DFT results

1. 4H-silicon carbide, Mg_Si–Ga_Si: HSE (0/−1) level relative to the valence band maximum 0.66 eV, (0/−1) level's depth below the conduction band minimum 2.48 eV, (−1/−2) level relative to the valence band maximum 1.06 eV, (−1/−2) level's depth below the conduction band minimum 2.08 eV, (−2/−3) level relative to the valence band maximum 1.87 eV, (−2/−3) level's depth below the conduction band minimum 1.27 eV
2. Br4PbSr [P2/m]: r2SCAN+rVV10 formation energy relative to the convex hull 50 meV/atom, cohesion energy 3.52 eV per atom, mass density 4.74 g/cm3, formation energy with SOC -1.640 eV per atom
3. CdCu2S2SnTe2 [Fmm2], point defect Vac_Cd: HSE (0/−1) level relative to the valence band maximum 0.03 eV, (0/−1) level's depth below the conduction band minimum 0.53 eV, (−1/−2) level relative to the valence band maximum 0.12 eV, (−1/−2) level's depth below the conduction band minimum 0.44 eV
4. Y3AlO6 [R-3], (10-11) surface, ending in half a plane of Y over O, from the bulk band edges: HSE E_vac − E_CBM -0.5 eV
5. iron arsenic sulfide [P21/c], point defect Vac_Fe, growth conditions giving the lowest defect formation energy: r2SCAN with HSE06 band edges (remark: further charges may be stable) defect formation enthalpy with the Fermi energy at midgap 2.62 eV
6. In2PtSr2(001) surface [C2/m], In-terminated, with Sr beneath: r²SCAN specific surface energy 0.7 J m-2
7. MgNi2Sn [Fm-3m], Sb at infinite dilution: r²SCAN (remark: it replaces Sn; with a chemical potential of -0.49 eV for the replaced atom) ΔH_sol (elemental solute reference) -0.40 eV
8. chalcopyrite silver gallium selenide(102) surface, Se-terminated, with Ag2Ga2Se2 beneath: r²SCAN specific surface energy 0.4 J m-2
9. InNi5P(100) surface [P4/mmm], terminated by half a plane of Ni2In, with Ni3P beneath: r²SCAN specific surface energy 2.0 J m-2
10. Ga4Ir4Sr3 [I-43m], Bi at infinite dilution: r²SCAN (remark: it replaces Ga) E_sol at the solubility limit 2.33 eV, change in volume on solute incorporation 13.4 Å³ per solute atom
11. LuH3 [P-3c1], (10-10) surface, ending in H over LuH2: r²SCAN isotropic part of the surface stress tensor (positive for tension) 0.2 N/m
12. Sc6MnSb2 [P-62m], (11-20) surface, ending in Sc over 2 Sc: r²SCAN work function Φ 3.0 eV
13. BaCaO2 [Pnma], electron self-trapping: r²SCAN (remark: no self-trapped carrier was found) energy gain of the trapped state over the delocalized state 0.00 eV
14. AgHg2InS4(001) surface [I-42m], terminated by half a plane of Hg, with 2 S beneath, from the bulk band edges: r2SCAN+rVV10 VBM depth below vacuum 5.5 eV
15. double perovskite tricalcium tungstate, point defect Gd_Ca, reduced coordinates (0.23, 0.06, 0.74), position 4e: HSE (remark: further charges may be stable) zero-phonon energy for hole capture at a centre of charge 0 4.21 eV, reorganisation energy λ for hole capture by a centre of charge 0 1.07 eV, mean phonon energy ħω for hole capture at q = 0 83 meV, lower bound on the Huang–Rhys factor S for hole capture in charge state 0 12.9, classical hole capture barrier (q = 0) 2.29 eV, emission maximum assuming radiative hole capture by a center of charge 0 3.14 eV
16. calcium stannate [Pnma], point defect F_O, Wyck. 4c, x/a = 0.46, y/b = 0.25, z/c = 0.6: r2SCAN with HSE06 band edges (+1/0) level relative to the valence band maximum 4.16 eV, (+1/0) level's depth below the conduction band minimum 0.02 eV
17. beta-silicon nitride [P63/m], Vac_N–B_Si: HSE (remark: B_Si–v_N(-2) has rearranged away from the named sites) (0/−2) level relative to the valence band maximum 4.68 eV, (0/−2) level's depth below the conduction band minimum 1.09 eV
18. AlAuSc(11-22) surface [P-62c], terminated by half a plane of Au, with Au and Sc beneath: r²SCAN work function Φ 3.8 eV
19. beta-BiKSe2(0001) surface, terminated by half a plane of K, with Se beneath: r2SCAN+rVV10 isotropic part of the surface stress tensor (positive for tension) -0.1 N/m
20. Ag2In2Se3Te [C2], point defect Co_In: r2SCAN+rVV10 with HSE06 band edges (0/−1) level relative to the valence band maximum 0.41 eV, (0/−1) level's depth below the conduction band minimum 0.52 eV
21. CFMgO3Rb(0001) surface [P-62m], RbF-terminated, with MgCO3 beneath, from the bulk band edges: HSE VBM depth below vacuum 5.7 eV
22. AgF8GeH2 [P-1]: r2SCAN+rVV10 nearest-neighbour H–F distance 1.00 angstrom, nearest-neighbour Ge–F distance 1.73 angstrom, nearest-neighbour Ag–F distance 2.06 angstrom
23. rubidium copper trichloride(110) surface [C2/c], RbCl-terminated, with Rb beneath, from the bulk band edges: r²SCAN E_vac − E_CBM 4.8 eV
24. O6Sr2TaYb(010) surface [P21/c], O-terminated, with O and SrO beneath: r²SCAN filled surface-state level above Ev 0.26 eV, isotropic part of the surface stress tensor (positive for tension) 1.0 N/m